When Sb on Ga's site in wurtzite GaN (P63mc) (charge +1, spin 1/2, about C3v symmetry, nucleus: Ga with 4 N at 1.95 Å, 3.05 Å from the atom with the most spin) is calculated with HSE, the e²qQ/h for ⁶⁹Ga is 1.62 MHz, the asymmetry parameter η is 0.00, the local spin population from Voronoi analysis is 0.002 electrons and the integrated p spin density inside the atomic PAW sphere is -0.001 electrons. When substitutional Zn on the Ga site (Zn_Ga) in monoclinic Ga₂O₃ (charge +1, spin 1, on the Ga site with 4 O at a mean 1.84 Å, about Cs symmetry, nucleus: Ga with 6 O at 1.92 to 2.06 Å, 2.04 Å from the atom with the most spin, mean of 2 alike) is calculated with PBEsol on HSE06 geometries (remark: the sign means little, as η is near 1), the e²qQ/h for ⁶⁹Ga is 10.6 MHz. We ran PBEsol on HSE06 geometries on a vacancy–Al defect pair (V_Zn–Al_Ga) in InGaZnO₄ (P2/m) (Ga and Zn ordered in rows, charge -1, spin 1/2, about C1 symmetry, nucleus: Ga with 4 O at 1.83 to 1.89 Å, 2.39 Å from the atom with the most spin) (remark: this charge is never the stable one) and found that its e²qQ/h for ⁶⁹Ga is -17.7 MHz and its local spin population from Voronoi analysis is -0.004 electrons.